First-principles data

Calculations on rucklidgeite (PbBi2Te4) (R-3m) (at 300 K) with r2SCAN+rVV10 yield a frequency below which heat is carried (50%) of 25 cm-1 and a frequency below which heat is carried (90%) of 80 cm-1.